{"formula": "Mn2BiBr", "sg": "P3m1, #156", "xc": "PET-OMat-S (machine-learned potential)", "remark": "doubtful: it relaxed to a cell whose proportions differ from the given one's by over 8%", "volume per atom [Å³ per atom]": 24.8}
{"formula": "SnSi7C8", "sg": "Pm", "case": "+6.75% shear strain between [010] and [001]", "xc": "DFT (PBE)", "orientationally averaged effective hole mass (harmonic average) [mₑ]": 0.656, "energy relative to the unstrained structure [meV/atom]": 21.56, "τ_shear [GPa]": 9.110}
{"formula": "Fe3SnC", "sg": "Pm-3m", "xc": "optB86b-vdW", "remark": "doubtful", "electronic DOS in a window of about ±0.2 eV centered on the Fermi energy [states/eV per atom]": 0.834}
{"formula": "MnTe", "sg": "P6_3/mmc, #194", "case": "+3.6% biaxial strain in the (0001) plane, other dimensions held", "xc": "TPSS", "remark": "doubtful", "electronic DOS in a window of about ±0.2 eV centered on the Fermi energy [states/eV per atom]": 0.148}